Formula  System  Method  Remark  Result
a free-standing (001) film of 12 cation layers cut from polar orthorhombic (Pca21) HfO2  polar axis c, with 2 H2O taken up on each face and 1 × (H⁺ taken off on the positive face and H⁺ added on the negative face) per 26 Å² cell  r2SCAN+rVV10  not checked against measurements  surface energy per unit area (mean of both faces, relative to the crystal and free H2O at 0 K) -0.2 J m⁻²; E_form from bulk monoclinic P21/c and free molecular H2O at 0 K 21.1 meV per cation; E(parent bulk) − E(monoclinic P21/c bulk) 44.8 meV per cation
a free-standing (010) film of 5 cation layers cut from monoclinic (P21/c) Hf0.5Zr0.5O2  Hf and Zr in alternate planes, bare  PBEsol on r2SCAN+rVV10 geometries  not checked against measurements; it may have no barrier to the lower form; only metastable  surface energy per unit area (mean of both faces) 1.7 J m⁻²; energy measured from that of the bulk P21/c monoclinic structure 571.3 meV per cation; absolute value of the vacuum-level discontinuity across the film 0.19 eV
unsupported 6-cation-layer (001) slab cleaved from ferroelectric o-ZrO2 (Pca21)  polar axis c, with 1 H2O taken up on each face and 1 × (H⁺ taken off on the positive face and H⁺ added on the negative face) per 27 Å² cell  r2SCAN+rVV10  not checked against measurements  surface energy per unit area (mean of both faces, relative to the crystal and free H2O at 0 K) 0.8 J m⁻²; E_form from bulk monoclinic P21/c and free molecular H2O at 0 K 264.3 meV per cation; E(parent bulk) − E(monoclinic P21/c bulk) 34.8 meV per cation